Computed values

Task: estimate the HSE06 result for an ultrathin sheet of monoclinic AgCrP$_{2}$S$_{6}$ (space group P2/c) (2 layers) (remark: not the ground state; doubtful).
Answer: harmonic mean of the directional hole effective masses 5.138 mₑ

Q: What does SOGGA give for a neutral Li-on-Ge antisite defect in monoclinic Li$_{2}$CoGeS$_{4}$ (space group Pc) (32-atom cell)?
A: The net spin magnetization integrated over the cell is 14.94 μB and the largest single-site spin moment (m$_{max}$) is 2.372 μB.

Q: What does PBEsol give for a (010)-oriented surface of α-NdB$_{3}$O$_{6}$ (8.0 Å film)?
A: The mean nearest-neighbor separation is 1.424 angstrom, the slab thickness between the outermost nuclei is 11.44 angstrom and the shortest interatomic distance d$_{min}$ is 1.241 angstrom.

Q: What does HSE06 give for a (010)-oriented surface of monoclinic CdHg$_{2}$Te$_{3}$ (space group Cc) (13.8 Å film)?
A: The theoretical band-gap energy is 1.2 eV.

Q: What does LDA give for the (001) surface of CeTeCl (space group P4/nmm) (8.1 Å film) (remark: doubtful: it includes the strain energy of another functional's geometry)?
A: The surface formation energy is 0.5 J m⁻².

Q: What does r2SCAN give for Al-site Sb (site 1 of 3) in orthorhombic MnAl$_{6}$ (1 in 24)?
A: The substitutional energy is 1.1 eV.

Task: estimate the r2SCAN result for Gd substituting for Y (12-fold site) in Y3Cu4Si4 (space group C2/m) (1 in 9).
Answer: mean density of states in a window of roughly ±0.4 eV centred on E$_{F}$ 0.225 states/eV per atom, spin polarization ratio near the Fermi energy -1.29 %, net spin magnetization integrated over the cell 7.069 μB and largest single-site spin moment (m$_{max}$) 7.108 μB

Q: What does r2SCAN give for tetragonal Fe$_{5}$Pt$_{3}$Pd$_{2}$ (space group P4/mmm)?
A: The cell volume per atom is 14 Å³/atom.

Task: estimate the r2SCAN result for a film with its surfaces parallel to the (110) planes of BaGa$_{2}$Al$_{4}$ (about 9 Å thick (on the ordered crystal's own axes), with Ge for the outermost Ga).
Answer: work function Φ 3.9 eV

Task: estimate the PBEsol result for a (10$\bar{1}$0)-oriented surface of trigonal V$_{2}$W (space group P$\bar{3}$m1) (14.7 Å film).
Answer: mean density of states in a window of roughly ±0.2 eV centred on E$_{F}$ 1.281 states/eV per atom

Q: What does SCAN+rVV10 give for Nb-site Ta in tetragonal LaNb$_{2}$Al$_{4}$ (space group I4/mmm) (1 in 8) (remark: doubtful: it includes the strain energy of another functional's geometry)?
A: The substitutional energy is 0.2 eV.

Q: What does HSE06 give for a (010)-oriented surface of monoclinic RbCaBrI$_{2}$ (space group P2$_{1}$/m) (9.2 Å film)?
A: The theoretical E$_{g}$^dir is 4.597 eV.

Task: estimate the r2SCAN result for a neutral Ca vacancy in tetragonal Ca$_{2}$MgAu (space group P4/mmm) (32-atom cell, from the pure elements).
Answer: defect formation energy 1.5 eV

Q: What does PET-OMat-S (machine-learned potential) give for monoclinic ZnCdHg$_{3}$STe$_{4}$ (space group Cm)?
A: The maximum zone-centre vibrational frequency of the computational cell is 271.1 cm⁻¹.

Task: estimate the MACE-MPA-0 (machine-learned potential) result for a neutral W vacancy in WCr2PtN (space group P4/mmm) (40-atom cell, from the pure elements).
Answer: defect formation energy 1.4 eV

Task: estimate the MS-B86bl result for tetragonal BaAg$_{4}$Sb$_{2}$ (space group P4$_{2}$/mnm).
Answer: mean density of states in a window of roughly ±0.4 eV centred on E$_{F}$ 0.252 states/eV per atom